[PET-OMAD-S (machine-learned potential)] AsIn₆P₂Sb₃ (space group P31m, #157): average volume per atom = 30.3 Å³/atom
[DFT-PBEsol] Al2PSb (space group P3m1): average volume per atom = 24.6 Å³/atom
[DFT-PBE] Pb₃SSeTe(112̄0) surface (space group P3m1, #156), 6.6 Å film: VBM depth below vacuum = 4.64 eV
[DFT-PBEsol] GaAl4P3As2 (space group Cm), neutral P-on-As antisite (next to 1 Al and 3 Ga), 30-atom cell, from the pure elements: E_form = -0.23 eV
[DFT (LDA)] Cs2CdSeSO6 (space group R3m): calculated E_gap = 3.15 eV
[DFT-PBEsol] Ge3Si5 (space group Amm2): average volume per atom = 21.1 Å³/atom
[PET-OMAD-S (machine-learned potential)] Al₂As₂In₂PSb (space group Amm2, #38): speed of sound (longitudinal, polycrystalline) = 4.530 km s⁻¹, isotropic aggregate V_S = 2.447 km s⁻¹, Debye temperature from elastic constants = 273.8 K
[HSE06@PBE] PbSSnTe(112̄0) surface (space group R3m, #160), 6.6 Å film: calculated E_gap = 0.79 eV
[SevenNet-l3i5 (machine-learned potential)] C₂HfTa(101̄0) surface (space group R3̄m, #166), 4.6 Å film: surface energy σ = 3.57 J m⁻²
[SevenNet-l3i5 (machine-learned potential)] BiIn₅Sb₄(112̄0) surface (space group R3m, #160), 7.0 Å film: surface energy σ = 0.29 J m⁻²
[PET-OMat-S (machine-learned potential)] Hf₂N₅TiV₂ (space group Immm, #71): Debye temperature from elastic constants = 579.0 K
[DFT-PBEsol] CeZr3O8 (space group Amm2): calculated maximum bandgap in the neighbourhood of the Fermi energy = 2.084 eV, calculated HOMO-LUMO gap = 2.084 eV